Simulation summary

Within r2SCAN+rVV10, a bilayer of α-In2Se3-type In2S3 (fourfold side up) on α-In2Se3-type In2S3 (fourfold side down) sliding from AbBcA BaCcB to AbBcA CbAaC stacking (under a vertical pressure of 4 GPa, sites lettered from the bottom, anions in capitals) (remark: not checked against measurements) is found to have a magnitude of the electrostatic potential step across a lone α-In2Se3-type In2S3 layer on this lattice of 1.64 V.